Simulation summary

According to r²SCAN+rVV10, a single Ir adatom on 1.5% biaxially tensile-strained Al(111) (remark: the adatom is metastable, as it's lower once it enters or rearranges the surface; it's partly embedded in the top layer) has a shortest distance to an Al atom at the most stable adsorption site of 2.30 angstrom, a vertical distance above the outermost atom of the clean surface, at the minimum-energy site of 0.80 angstrom and an adatom spin moment magnitude (Hirshfeld) at the preferred adsorption site of 0.00 μ_B.